When TiNiSi (P-62m) is calculated with SevenNet-0 (machine-learned potential), the formation enthalpy is -0.86 eV atom⁻¹.
When CuAgSiSSe2 (P21) is calculated with HSE06 hybrid DFT, the formation enthalpy is -0.42 eV atom⁻¹.
When Ti2Ga5 (P4/mbm) is calculated with r2SCAN+SOC (remark: doubtful: it includes the strain energy of another functional's geometry), the formation enthalpy is -0.42 eV atom⁻¹.
We ran PET-MAD-S 1.6 (machine-learned potential) on SnCSi6 (I212121) and found that its formation enthalpy is 0.23 eV atom⁻¹.
When CsRb2Ag3As2 (R-3m) is calculated with r2SCAN meta-GGA, the formation enthalpy is -0.46 eV atom⁻¹.
We ran DFT-LDA on Ti3Cu2Al4 (C2/m) (remark: doubtful: it includes the strain energy of another functional's geometry) and found that its formation enthalpy is -0.35 eV atom⁻¹.
We ran PET-MAD-S 1.6 (machine-learned potential) on RuSeTe (P213) and found that its formation enthalpy is -0.45 eV atom⁻¹.
When HfRuGa (P-62m) is calculated with AM05 (remark: doubtful: it includes the strain energy of another functional's geometry), the formation enthalpy is -0.63 eV atom⁻¹.
We ran DFT (PBEsol) on ordered Hg0.5Zn0.5S (Pmc21) and found that its formation enthalpy is -0.50 eV atom⁻¹.
When Cs4HBr3 (Cmmm) is calculated with DFT-LDA, the formation enthalpy is -1.59 eV atom⁻¹.
When ordered Sn0.6Si0.3Ge0.1 (Cm) is calculated with N12 (remark: doubtful: it includes the strain energy of another functional's geometry), the formation enthalpy is 0.13 eV atom⁻¹.
When CdMgHg2S3Se (Pm) is calculated with MS2, the formation enthalpy is -0.58 eV atom⁻¹.
We ran MACE-MPA-0 (machine-learned potential) on Pt4Ni3Pd3Cu2 (I4/mmm) and found that its formation enthalpy is -0.04 eV atom⁻¹.
We ran vdW-DF3-opt1 on SbH4I (P4/nmm) and found that its formation enthalpy is 0.07 eV atom⁻¹.
We ran DFT-LDA on LaCu2 (I41/amd) (remark: doubtful: it includes the strain energy of another functional's geometry) and found that its formation enthalpy is -0.12 eV atom⁻¹.
We ran AM05 on MgNiO3 (Pnma) (remark: doubtful: it includes the strain energy of another functional's geometry) and found that its formation enthalpy is -1.47 eV atom⁻¹.
When Ga5P4Sb (Cm) is calculated with mBEEF (remark: doubtful: it includes the strain energy of another functional's geometry), the formation enthalpy is -0.37 eV atom⁻¹.
When V4Ga3Si5 (P1) is calculated with WC (remark: doubtful: it includes the strain energy of another functional's geometry), the formation enthalpy is -0.16 eV atom⁻¹.
When a two-dimensional crystal of HfTaSe2Te2 (Cm) (1 layer) is calculated with r2SCAN meta-GGA (remark: doubtful: it includes the strain energy of another functional's geometry), the formation enthalpy is -0.89 eV atom⁻¹.
When ordered PdIn0.5Ga0.5 (P4/mmm) is calculated with PET-MAD-S 1.6 (machine-learned potential), the formation enthalpy is -0.57 eV atom⁻¹.
We ran PET-OMAD-S (machine-learned potential) on LaAu2AgAl2 (P-3m1) and found that its formation enthalpy is -0.58 eV atom⁻¹.
When CuPt7Au (Imm2) is calculated with DFT (PBEsol), the formation enthalpy is -0.01 eV atom⁻¹.
When Ti2ZnO (Cmcm) is calculated with r2SCAN meta-GGA, the formation enthalpy is -1.47 eV atom⁻¹.
We ran DFT (PBEsol) on Cu4In3Bi (Pmm2) and found that its formation enthalpy is 0.05 eV atom⁻¹.